Computed values

Calculations on a (10-10) slab of Mo3CrN4 in P-3m1 (film 4.9 angstroms in thickness) with PBEsol (remark: doubtful) yield a work function of 4.88 eV.